{"compound": "InGaZnO4 (amorphous, low density, 4.75 g/cm³)", "system": "O atom (bonded to 2 Ga and 1 Zn; 3.32 Å from the defect) at an O vacancy holding two H (charge 0; as two H on metals; the missing O was bonded to 2 In and 1 Zn; nearest metals In at 2.1 Å, In at 2.5 Å, Zn at 2.5 Å, Zn at 2.6 Å and Zn at 3.7 Å)", "method": "DFT (r2SCAN)", "remark": "not checked against measurements; a learned potential made the glass; with the core hole its sign may differ", "initial-state O 1s binding-energy shift (relative to its element's mean in the defect-free film) [eV]": 0.43, "initial-state O 1s binding-energy shift (relative to the same atom without the defect) [eV]": -0.10}